Simulation summary

[r2SCAN+rVV10] indium fluoride (R-3c), (01-12) facet: ionization potential = 9.6 eV
[r2SCAN+U+rVV10] Ba2V3O9 (P2_1), (001) facet: ionization potential = 5.2 eV
[r2SCAN+rVV10] aluminium sulfide (P-3m1), (0001) facet: ionization potential = 7.2 eV
[r2SCAN+rVV10] Tl2MnCl4 (I4/mmm), (001) facet: ionization potential = 5.7 eV
[r2SCAN+rVV10] CsBaBi (Pnma), (100) facet: ionization potential = 2.2 eV
[r2SCAN meta-GGA] Dy4Te3S4 (C2/m), (11-1) facet (remark: 4f levels left out): ionization potential = 5.6 eV
[r2SCAN meta-GGA] Ca2ZrO4 (Pbca), (001) facet: ionization potential = 4.9 eV
[r2SCAN meta-GGA] LiHf2N3 (Cmcm), (001) facet: ionization potential = 4.7 eV
[r2SCAN meta-GGA] NiGaAlO4 (P4_122), (110) facet: ionization potential = 5.2 eV
[r2SCAN meta-GGA] Cd2TeSe (I-42d), (110) facet: ionization potential = 5.7 eV
[r2SCAN meta-GGA] Ca2LuNbO6 (P2_1/c), (10-1) facet: ionization potential = 5.8 eV
[r2SCAN meta-GGA] jeppeite (potassium hexatitanate), (100) facet: ionization potential = 6.0 eV
[r2SCAN meta-GGA] RuTeSe (P2_13), (100) facet: ionization potential = 5.1 eV
[r2SCAN meta-GGA] Zn2AlO2N (Cmc2_1), (010) facet: ionization potential = 5.9 eV
[r2SCAN meta-GGA] CsBC2F8 (P2_1/m), (001) facet: ionization potential = 7.7 eV
[r2SCAN+rVV10] SrYCuTe3 (Cmcm), (011) facet: ionization potential = 4.9 eV